[AM05] nickel oxide Ni2O3 (space group R-3c, no. 167): net spin moment = 0.0 μ_B/atom
[HSE06] manganese iron aluminum fluoride MnFeAl2F10 (space group C2/m, no. 12): net spin moment = 0.6 μ_B/atom
[PBEsol] iron boride FeB (space group Cmcm, no. 63), (001) slab, 4.4 Å thick layer: net spin moment = 0.7 μ_B/atom
[r2SCAN] Fe3Pt, (111) film, about 9 Å thick, with Os for the outermost Fe: net spin moment = 1.2 μ_B/atom
[r2SCAN] In, (111) film, about 8 Å thick, with Ti for the outermost In: net spin moment = 0.6 μ_B/atom
[PBE] intermetallic CoAuIn2 (space group Cmmm, no. 65) (remark: doubtful): net spin moment = 0.2 μ_B/atom
[PBEsol] chromium titanium hafnium nitride CrTiHfN3 (space group I4mm, no. 107), (110) slab, 8.6 Å thick layer: net spin moment = 0.4 μ_B/atom
[HSE06] niobium tantalum vanadium selenide NbTa2VSe8 (space group P-1, no. 2) (remark: not the ground state): net spin moment = 0.3 μ_B/atom
[PBE] (11-20) intermetallic CoPd surface (space group R-3m, no. 166), 4.0 Å thick layer: net spin moment = 1.2 μ_B/atom
[r2SCAN] (110) intermetallic Fe2CoNi surface (space group Pmmm, no. 47), 6.1 Å thick layer: net spin moment = 2.0 μ_B/atom
[r2SCAN] manganese molybdenum oxide MnMoO4 (space group P2/c, no. 13), (001) slab, 7.1 Å thick layer (remark: not the ground state): net spin moment = 0.6 μ_B/atom
[PBEsol] MnSe (space group Fm-3m), (001) surface, 13.1 Å film (remark: not the ground state): net spin moment = 2.2 μ_B/atom